Task: estimate the r2SCAN+rVV10 result for rubidium lead cerium selenide (Rb2PbCeSe4) in P2/m, no. 10.
Answer: Rb 4p orbital occupancy per atom 6.0, occupied Rb 4p band center relative to the valence band maximum -10.78 eV, Pb 6s orbital occupancy per atom 1.9, occupied Pb 6s band center relative to the valence band maximum -6.67 eV, Pb 6p orbital occupancy per atom 1.6 and Ce 5d orbital occupancy per atom 2.1

Q: What does r2SCAN+rVV10 give for RbBa4Sb3O in I4/mcm, no. 140?
A: The electron eff. mass (ab plane) is 0.66 m_0 and the effective electron mass in the c direction is 6.6 m_0.

Task: estimate the r2SCAN result for the La-Pd-Al compound La3Pd4Al2 in C2/m, no. 12.
Answer: DOS at the Fermi level 0.64 per eV per atom

Q: What does r2SCAN give for the Nb-Ni-Sn compound Nb2NiSn in P4/mmm, no. 123?
A: The average Bader volume per Nb atom is 15.8 Å3, the average Bader volume per Ni atom is 15.1 Å3 and the average Bader volume per Sn atom is 20.1 Å3.

Task: estimate the r2SCAN result for the Sr-Ca-Zn compound SrCa3Zn in Cm, no. 8.
Answer: volume per atom 38.4 Å^3/atom

Task: estimate the r2SCAN result for Ni2InSe2S in Cc, no. 9.
Answer: Ni 3d orbital occupancy per atom 8.6, normalized first moment of the occupied Ni 3d projected density of states about E_F -2.49 eV, In 5s orbital occupancy per atom 1.1, normalized first moment of the occupied In 5s projected density of states about E_F -6.93 eV, In 5p orbital occupancy per atom 1.6 and Se 4p orbital occupancy per atom 4.6

Q: What does r2SCAN give for La3Rh2 in P-3m1?
A: The volume per atom is 29.2 Å^3/atom.

Q: What does r2SCAN+rVV10 give for YSeI in Pmmn, no. 59?
A: The modulus of the iodine nuclear quadrupole coupling e²Qq/h is 223 MHz and the I NQR frequency ν_NQR (highest line) is 66.6 MHz.